Computed values

Compound	Symmetry	Case	Theory	Remark	E_vac − E_F [eV]
(0001) rhombohedral Ni3Mn surface	R-3m, rhombohedral	film thickness 16.2 Å	DFT (PBEsol)	-	5.00
(001) orthorhombic LaSr2F8 surface	Immm, orthorhombic	film thickness 6.1 Å	DFT (r2SCAN)	-	6.54
(110) L21 Mn2TiGe surface	-	film thickness 8.2 Å	vdW-DF-cx	doubtful	4.22
(101) tetragonal SnAu2Sr3 surface	P4/mmm, tetragonal	film thickness 14.4 Å	r2SCAN+SOC	-	3.13